## MoRu$_{2}$(0001) slab (space group P6$_{3}$/mmc, #194), 6.5-Å-thick slab
DFT-r2SCAN results
density of states within about 0.2 eV of the Fermi level: 1.331 states/eV per atom

## Sc2C (space group P-3m1), Pb substituting for Sc, 1 in 18
DFT-PBEsol results
density of states within about 0.4 eV of the Fermi level: 0.777 states/eV per atom

## ZnSnO3 (space group Pnc2)
MACE-MPA-0+D3(BJ) (machine-learned potential) results
formation energy: -1.71 eV per atom

## Al$_{2}$SnIBr$_{5}$ (space group P1, #1)
GW (G0W0 from PBEsol) results
calculated band gap: 3.72 eV

## Nb4SbSe8 (space group F-43m)
vdW-DF2 results
remark: doubtful: it includes the strain energy of another functional's geometry
formation energy: -0.60 eV per atom

## CoAgAl$_{2}$ (space group I-4m2, #119), Cu$_{\mathrm{Co}}$ center, site fraction 1/9
DFT (LDA) results
remark: doubtful: it includes the strain energy of another functional's geometry
substitution energy: 0.32 eV

## Zr$_{2}$S(11-20) slab (space group P-3m1, #164), 14.1-Å-thick slab
r2SCAN+SOC results
density of states within about 0.2 eV of the Fermi level: 0.598 states/eV per atom

## Ga$_{6}$AlP$_{4}$As$_{3}$ (space group Imm2, #44), V$_{\mathrm{Ga}}^{0}$ center (site 5 of 6), 28-atom supercell, referenced to the pure elements
DFT-PBEsol results
formation energy: 3.80 eV

## Au$_{2}$CuSn$_{3}$(11-20) slab (space group P6$_{3}$22, #182), 3.7-Å-thick slab
DFT-PBEsol results
density of states within about 0.2 eV of the Fermi level: 0.459 states/eV per atom

## A15 Nb3Al (space group Pm-3n), Pb substituting for Nb, 1 in 24
DFT (LDA) results
density of states within about 0.4 eV of the Fermi level: 1.032 states/eV per atom

## α-AgGaO$_{2}$ (space group R-3m, #166), Sb$_{\mathrm{Ag}}$ center, site fraction 1/7
r2SCANh results
remark: doubtful: a hybrid seldom loses a moment, so this one has probably kept a false state from its start
calculated widest gap near the Fermi level: 1.197 eV
calculated gap between filled and empty levels: 0.000 eV
net spin moment of the cell: 0.000 μB
largest spin moment on one atom: 0.000 μB
measured: undoped AgGaO2 (α, delafossite, R-3m): band gap = 2.38 eV

## MgIn8Bi6 (space group R-3), neutral In interstitial, 30-atom cell
DFT-PBEsol results
density of states within about 0.4 eV of the Fermi level: 0.446 states/eV per atom

## MnCo$_{4}$Al$_{5}$ (space group P4/mmm, #123)
DFT-PBEsol results
magnetic moment: 0.17 μB per atom

## Sr$_{3}$PtPd$_{8}$ (space group C2/m, #12), V$_{\mathrm{Sr}}^{0}$ center (16-fold site), 36-atom supercell, referenced to the pure elements
DFT-r2SCAN results
formation energy: 3.10 eV

## Zr$_{2}$Ti$_{2}$PdAu (space group I-4m2, #119)
rMS-RPBEl results
volume: 18.7 Å³ per atom

## Na$_{2}$AgSbBr$_{6}$ (space group R3, #146), Te$_{\mathrm{Br}}$ center (site 1 of 2), site fraction 1/24
r2SCAN+D3(BJ) results
net spin moment of the cell: 1 μB
largest spin moment on one atom: 0.429 μB

## ZrTaMo$_{2}$S$_{8}$ (space group P-6m2, #187), Se$_{\mathrm{S}}$ center (site 1 of 4), site fraction 1/32
MS0 results
remark: doubtful: it includes the strain energy of another functional's geometry
substitution energy: 0.50 eV

## Hf$_{3}$Te (space group I-4, #82)
optB86b-vdW results
density of states within about 0.4 eV of the Fermi level: 0.689 states/eV per atom

## La$_{5}$InSe$_{4}$(1 0 0) slab (space group I4/m, #87), 9.7-Å-thick slab
DFT-PBEsol results
surface energy: 0.83 J/m²

## pseudobrookite-type Sc$_{2}$TiO$_{5}$(0 0 1) slab, 5.0-Å-thick slab
vdW-DF3-opt1 results
ionization energy: 5.20 eV

## Y4Se3O2 (space group C2/m), S substituting for Se (6-fold site), 1 in 9
DFT-PBEsol results
substitution energy: -0.67 eV

## Mg$_{2}$AgInS$_{4}$ (space group Cm, #8)
DFT-r2SCAN results
remark: doubtful
hole mass (harmonic mean over directions): 0.942 m_e

## Pd$_{4}$NiCuSn$_{2}$ (space group Pmmm, #47), Pt$_{\mathrm{Pd}}$ center (site 1 of 3), x_Pt = 25%
MVS results
density of states within about 0.4 eV of the Fermi level: 0.367 states/eV per atom

## SrCuGaSi$_{2}$(1 0 0) slab (space group I-4m2, #119), 4.3-Å-thick slab
r2SCAN+SOC results
remark: doubtful: it includes the strain energy of another functional's geometry
surface energy: 0.90 J/m²